formula, symmetry, case, functional, result
HfTa2WC4, R3m, "substitutional vanadium on the hafnium site (site 1 of 2), dopant: V, 25%", r²SCAN, length of lattice vector a 3.147 Å; cell parameter along the c axis 61.55 Å; average distance from the dopant site to its 6 nearest neighbors 2.152 Å; atomic volume change ΔΩ/Ω0 -1.734 %
MgCd2ZnTe4, R3m, "Sb substituting for Te (next to 1 Cd and 3 Zn), 1 in 16", r²SCAN, length of lattice vector a 4.520 Å; cell parameter along the c axis 44.90 Å; average distance from the dopant site to its 4 nearest neighbors 2.683 Å; atomic volume change ΔΩ/Ω0 -0.223 %
BaMgTe2O7, Ama2, "Na_{Ba} center, site fraction 1/4", r²SCAN, length of lattice vector a 5.564 Å; lattice parameter b 15.32 Å; cell parameter along the c axis 7.329 Å; average distance from the dopant site to its 10 nearest neighbors 2.929 Å; atomic volume change ΔΩ/Ω0 0.099 %
K2FeC4O4, Fddd, "Ru_{Fe} center, site fraction 1/4", HSE06, length of lattice vector a 5.619 Å; lattice parameter b 11.57 Å; cell parameter along the c axis 23.71 Å; average distance from the dopant site to its 4 nearest neighbors 1.877 Å; atomic volume change ΔΩ/Ω0 1.745 %